DFT results

clean CoSi₂(111) surface with Si–Co–Si trilayer termination, surface Si atom (bonded to 3 Co and 2 Si, and to Al of the adsorbate; level with the adsorbate-free surface's top heavy atom; one of 3 alike) beside reacted AlHMe2 (split into CH3Al (on Co and Si), H (on Co and Si) and CH3 (on Si)), coverage 0.91 × 10¹⁴ cm⁻² by PBEsol ΔSCF on r2SCAN+rVV10 geometries (remark: its lab check passed, but had no case like this; other products may be lower) -> binding energy Eb of the silicon 2p3/2 level with respect to the Fermi energy after calibration to one experimental line 98.98 eV, EB(Si 2p3/2) − EB(substrate Si 2p3/2) -0.60 eV